formula & space group & method & mean atomic volume [Å³/atom] \\
\hline
TiNbRu2 & Pm-3m & DFT-PBEsol & 14.8 \\